{"formula": "PdPtSb", "sg": "Pnma", "xc": "r2SCAN meta-GGA", "reflectance at a wavelength of 450 nm [%]": 45, "reflectance at a wavelength of 550 nm [%]": 49, "reflectance at a wavelength of 633 nm [%]": 52, "reflectance at a wavelength of 650 nm [%]": 53}
{"formula": "orthorhombic Sr2CdAs2", "sg": "Cmc2_1", "xc": "HSE06 hybrid DFT", "calculated minimum direct band gap [eV]": 1.25, "calculated band gap with SOC [eV]": 1.20}
{"formula": "Co2Br3Cl", "sg": "Pmm2", "xc": "r²SCAN+U+rVV10", "V/N [Å^3/atom]": 27.0}
{"formula": "monoclinic cesium hexachlorotungstate(V) (CsWCl6)", "sg": "C2/c", "xc": "r²SCAN+U+rVV10", "average atomic basin volume of cesium from Bader analysis [Å³]": 35.5, "average atomic basin volume of tungsten from Bader analysis [Å³]": 11.6, "average atomic basin volume of chlorine from Bader analysis [Å³]": 29.3}
{"formula": "orthorhombic Ca3Pd", "sg": "Cmcm", "xc": "r2SCAN meta-GGA", "spectral width of the indefinite-permittivity range [eV]": 0.00, "mean interband ε″ (800–2500 nm)": 35}
{"formula": "trigonal Ta3SBr6Cl", "sg": "P3m1", "xc": "r²SCAN+rVV10", "V/N [Å^3/atom]": 24.6}
{"formula": "orthorhombic LaCu2Zn5", "sg": "Immm", "xc": "r2SCAN meta-GGA", "plasma energy [eV]": 5.48, "square root of the mean-square Fermi velocity [×10⁵ m/s]": 6.48, "bulk resistivity × electron mean free path [×10⁻¹⁶ Ω m²]": 11.2, "minimum plasma frequency [eV]": 4.39, "ω_p,max [eV]": 6.28, "ρ × λ (best axis) [×10⁻¹⁶ Ω m²]": 8.24}
{"formula": "Y2Pt4CuP3", "sg": "P-4m2", "xc": "r2SCAN meta-GGA", "CIELAB lightness L*": 72, "a* coordinate in CIELAB color space": 0.00, "b* value": 3, "metric chroma C*_ab": 3}
{"formula": "monoclinic Tl4GeS4", "sg": "Cc", "xc": "r²SCAN+rVV10 shifted to the HSE06 gap", "calculated absorption onset energy minus bandgap [eV]": 0.23, "direct absorption onset at α = 10 μm⁻¹ [eV]": 2.83, "α_dir(589 nm) [per μm]": 0.00, "ideal solar cell efficiency for a 0.5 μm thick absorber with direct absorption only [%]": 10.6}
{"formula": "YMg3Pd4", "sg": "P4/mmm", "xc": "r2SCAN meta-GGA", "volume-normalised absorption cross-section of a small spherical particle in water over 400–700 nm [μm²/μm³]": 29, "volume-normalised absorption cross-section of a small spherical particle in water over 700–1350 nm [μm²/μm³]": 3.7}
{"formula": "monoclinic Na4CuTeO6", "sg": "C2/c", "xc": "r2SCAN meta-GGA", "local magnetic moment on Cu [Bohr magnetons]": 0.64}
{"formula": "tetradymite-type Hf2PTe2", "xc": "r²SCAN+rVV10", "ε_2^inter(3 eV)": 10, "ε_2^inter(5 eV)": 8.2}
{"formula": "tetragonal Nb2Mo3", "sg": "I4/mmm", "xc": "r2SCAN meta-GGA", "NN Mo–Mo separation [Å]": 2.72, "minimum niobium–molybdenum bond distance d_min [Å]": 2.77}
{"formula": "triclinic KVHBP2O9", "sg": "P-1", "xc": "r²SCAN+U", "compression modulus [GPa]": 68}
{"formula": "trigonal Ag3Ga6Al", "sg": "P-3m1", "xc": "r2SCAN meta-GGA", "compression modulus [GPa]": 78}
{"formula": "monoclinic C9H13NO2S", "sg": "P2_1", "xc": "r²SCAN+rVV10", "n(C 2p) per atom summed over filled states": 2.9, "occupied C 2p band centre relative to the VBM [eV]": -4.62, "n(H 1s) per atom summed over filled states": 0.6, "occupied H 1s band centre relative to the VBM [eV]": -5.37, "n(O 2p) per atom summed over filled states": 4.8, "occupied O 2p band centre relative to the VBM [eV]": -4.04}
{"formula": "FePt6Sn", "sg": "P4/mmm", "xc": "r2SCAN meta-GGA", "compression modulus [GPa]": 233}
{"formula": "rhombohedral KCo2RhCl8", "sg": "R-3", "xc": "r²SCAN+U+rVV10", "local magnetic moment on Co [Bohr magnetons]": 2.54, "local magnetic moment on Rh [Bohr magnetons]": 0.04}
{"formula": "tetragonal ordered In0.75Ga0.25Sb", "sg": "I-42m", "xc": "r²SCAN+rVV10", "electron density-of-states effective mass [m_e]": 0.015, "effective density of states in the conduction band at room temperature [per cm³]": 4.7e+16, "energy separation between the two lowest conduction bands [eV]": 1.15, "hole effective mass m_h* [m_e]": 0.32, "m*_DOS,h [m_e]": 0.89, "effective density of states at the valence band edge at room temperature [per cm³]": 2.1e+19}
{"formula": "C8H11N3O4", "sg": "P21", "xc": "r²SCAN+rVV10", "modulus of rigidity [GPa]": 8.4, "Young modulus [GPa]": 22.6, "lateral contraction ratio ν": 0.34, "D_calc [g/cm3]": 1.61, "bulk modulus [GPa]": 21.4, "A^U": 7.6}
{"formula": "monoclinic EuSc3S6", "sg": "P2_1/m", "xc": "r2SCAN meta-GGA", "magnetization M [Bohr magnetons per atom]": 0.00}
{"formula": "orthorhombic K2As2P", "sg": "Fmmm", "xc": "r²SCAN+rVV10", "formation energy per atom [eV atom⁻¹]": -0.52}
{"formula": "Ta2Pd3Pt2", "sg": "C2/m", "xc": "r2SCAN meta-GGA", "elastic stiffness constant C11 [GPa]": 372, "elastic stiffness constant C12 [GPa]": 205, "elastic stiffness constant C13 [GPa]": 165, "elastic stiffness constant C22 [GPa]": 338, "elastic stiffness constant C23 [GPa]": 235, "elastic stiffness constant C33 [GPa]": 332}
{"formula": "kappa-aluminum(III) oxide", "xc": "r2SCAN meta-GGA", "elastic stiffness constant C11 [GPa]": 417, "elastic stiffness constant C12 [GPa]": 163, "elastic stiffness constant C13 [GPa]": 128, "elastic stiffness constant C22 [GPa]": 371, "elastic stiffness constant C23 [GPa]": 131, "elastic stiffness constant C33 [GPa]": 377}
{"formula": "CdSnAsP", "sg": "Cc", "xc": "r²SCAN+rVV10", "elastic stiffness constant C46 [GPa]": -0.1}
{"formula": "monoclinic Ba3ScP3", "sg": "P2_1/c", "xc": "r²SCAN + SOC", "valence-band spin splitting Δ_v [meV]": 0.00, "spin-splitting parameter α of the valence band [eV Å]": 0.00, "spin splitting Δ_CB [meV]": 0.00, "conduction-band spin-splitting coefficient α [eV Å]": 0.00}
{"formula": "orthorhombic Na2CdRhF8", "sg": "Cmmm", "xc": "r2SCAN meta-GGA", "magnetization M [Bohr magnetons per atom]": 0.00}
{"formula": "La3BiO", "sg": "Pm-3m", "xc": "r²SCAN+rVV10", "lanthanum electric field gradient (V_zz) [×10²¹ V/m²]": -16.5, "η of the EFG at La": 0.00, "abs(C_Q) for La [MHz]": 82.3, "highest NQR transition frequency for La [MHz]": 17.6, "bismuth electric field gradient (V_zz) [×10²¹ V/m²]": 0.00, "oxygen electric field gradient (V_zz) [×10²¹ V/m²]": 0.00}
{"formula": "orthorhombic Sr3In2Sn2", "sg": "Immm", "xc": "r2SCAN meta-GGA", "compression modulus [GPa]": 36}
{"formula": "tetragonal terbium tetraboride (TbB4)", "sg": "P4/mbm", "xc": "r2SCAN meta-GGA", "n(Tb 5d) per atom summed over filled states": 1.9, "DOS-weighted average of E − E_F over occupied Tb 5d states [eV]": -4.08, "n(B 2p) per atom summed over filled states": 2.4, "DOS-weighted average of E − E_F over occupied B 2p states [eV]": -5.29}
{"formula": "C12H16AgClN4O6", "sg": "P-421c", "xc": "r²SCAN + SOC", "valence-band spin splitting Δ_v [meV]": 0.00, "spin splitting Δ_CB [meV]": 1}
{"formula": "rhombohedral CaPtAl4Ge2", "sg": "R-3m", "xc": "r2SCAN meta-GGA", "unscreened plasma energy of the conduction electrons [eV]": 3.87, "lowest principal unscreened plasma frequency [eV]": 3.08, "lowest plasmon energy [eV]": 15.64, "solar energy absorption of an opaque layer [%]": 53, "daylight transmittance of a 10 nm film [%]": 34, "spectral width of the indefinite-permittivity range [eV]": 0.00}